First-principles data

optB88-vdW//rev-vdW-DF2 run on Rh(CH₃)(PF₃)₂ adsorbed on the Rh(111) surface (remark: the same calculation in rev-vdW-DF2 missed its lab check) finished: formation energy (reference states: Rh(s), CH₄(g), HF(g), PH₃(g), H₂(g)) = -4.74 eV
HSE06 run on BNi₆Si₂ (space group P-62m, hexagonal), r²SCAN geometry finished: ballistic-limit conductance per cross-sectional area, current crossing the (0001) plane = 0.849 ×10¹⁵ S/m², ballistic-limit conductance per cross-sectional area, current crossing the (10-10) plane = 0.534 ×10¹⁵ S/m², ballistic-limit conductance per cross-sectional area, current crossing the (11-20) plane = 0.548 ×10¹⁵ S/m², ballistic-limit conductance per cross-sectional area, current crossing the (10-11) plane = 0.785 ×10¹⁵ S/m²
harmonic transition-state theory on RPBE//rev-vdW-DF2 run on surface reaction SiF₃CH₃_ads → SiF₂CH₃_ads + F_ads on single-crystal Ru(0001) (remark: DFT didn't follow the whole path) finished: log10 of the reverse rate constant in s⁻¹ at 300 °C, per site at unit coverages = 9.6, common logarithm of the reaction probability per molecule striking the surface from the gas at 300 °C = -14.4
r²SCAN run on amorphous InGaZnO₄, Zn atom (bonded to 4 O; 2.53 Å from the defect) at interstitial H (charge +1; as a hydroxyl; nearest metals Zn at 2.5 Å, In at 2.6 Å, Ga at 3.0 Å, In at 3.0 Å and In at 3.2 Å) (remark: not checked against measurements; a learned potential made the glass; includes a lasting rearrangement of the glass; without the cell's charged background, about 0.2 eV higher per unit of positive charge; with the core hole its sign may differ) finished: initial-state Zn 1s binding energy relative to the average for zinc in the defect-free film = 0.20 eV, initial-state ΔBE(Zn 1s) vs. the same atom without the defect = -0.05 eV
r2SCAN on PBEsol geometries run on MoSi₂ (space group I4/mmm, tetragonal), randomly distributed O interstitials, N_defects/N_sites = 3.2/100 finished: N(E_F) = 0.074 states/(eV atom)
r2SCAN+rVV10 run on wurtzite-type AlN with scandium substituted on 50% of the cation sites, (0001) film, biaxial strain ε = -1%, one Al₂₄Sc₂₄N₄₈ quasirandom cell, no domain walls finished: clamped-ion e33 = -0.47 C m⁻², ionic contribution to the piezoelectric coefficient e33 = 3.82 C m⁻², elastic stiffness coefficient C33, clamped-ion contribution = 323 GPa
HISS run on F-for-O substitution in amorphous Ga-Zn oxide with 1 Ga to every 1 Zn, original O-site coordination: 1 Ga + 3 Zn at 1.91, 1.98, 2.00 and 2.02 Å, respectively (remark: a learned potential made the glass; not checked against measurements; one site in one model) finished: transition level (-1/+1) below E_c = -0.49 eV
LC-ωPBE-D3(BJ)/SMD//B3LYP-D4 with no outer waters run on complexation reaction [ReO₃F(H₂O)₂] + HF ⇌ [ReO₂F₂(OH)(H₂O)] + H₂O in aqueous medium (remark: not checked against measurements, and ωB97M-V/SMD's mean absolute error on binding constants is 8.1 log units) finished: decadic logarithm of K_eq at 25 °C = -1.1
optB88-vdW//rev-vdW-DF2 run on reaction 2 RuAl(s) + Ru(dmbd)(CO)3(g) → Al2O3(s) + 3 Ru(s) + 13/2 C(s) + 5/2 CH4(g), dmbd: 2,3-dimethylbutadiene (remark: this method missed its lab check, putting depositions too far uphill) finished: electronic energy of reaction = -11.53 eV, reaction free energy at 200 °C with each gas at 1 bar = -11.64 eV, reaction free energy at 300 °C with each gas at 1 bar = -11.64 eV, reaction free energy at 400 °C with each gas at 1 bar = -11.63 eV
r²SCAN run on rutile O₂Sn (space group P4₂/mnm, tetragonal), sodium-on-tin substitution (Na_Sn) finished: Na–O nearest-neighbour bond length for charge -3 = 2.15 angstrom, magnitude of the Na displacement from its lattice site for defect charge -3 = 0.00 angstrom
one-shot HSE06 on r2SCAN+rVV10 orbitals and geometries run on m-ZrO₂ (111) slab in vacuum (P21/c, 5 cation layers), unpassivated (remark: not checked against measurements) finished: surface energy (mean of both faces) = 1.24 J m-2, total energy relative to the bulk m-phase (P21/c) = 383.1 meV per cation
harmonic transition-state theory on r2SCAN+rVV10//rev-vdW-DF2 run on Mo(acac)2(ad) + H(ad) → Mo(acac)(ad) + acacH(ad) on the (321) face of molybdenum, Hacac: acetylacetone (enol), acac: acetylacetonate (remark: the same calculation in rev-vdW-DF2 missed its lab check on barriers; a much lower path may exist; DFT didn't follow the whole path) finished: log10 of the forward reaction rate per site in s⁻¹ at unit coverages and 200 °C = -13.5, log10 of the forward reaction rate per site in s⁻¹ at unit coverages and 300 °C = -8.5, log10 of the forward reaction rate per site in s⁻¹ at unit coverages and 400 °C = -5.0, log10 of the reverse rate constant in s⁻¹ at 300 °C, per site at unit coverages = -4.5